formula & method & remark & activation energy in the easiest direction minus the bulk's [eV] & activation energy in the easiest direction minus the bulk's, plus the segregation energy [eV] \\
\hline
Cl diffusion along the Σ13 (320)[001] symmetric tilt grain boundary in fcc Cu & RPBE & the same calculation in r2SCAN missed its lab check; may depend on the cell's width & -0.27 & -1.37 \\